r²SCAN predicts that the (0001) surface of LiCo2Ga3 [P-3m1] has a vacuum work function of 3.33 eV.
r²SCAN gives the (110) facet of Ta2MoO6 [P42/mnm] a vacuum work function of 4.17 eV.
GGA-PBEsol predicts that the (10-12) facet of AlTi4N3 [P63/mmc] has a vacuum work function of 3.36 eV.
r²SCAN gives the (100) facet of half-Heusler ScAuSn a vacuum work function of 3.87 eV.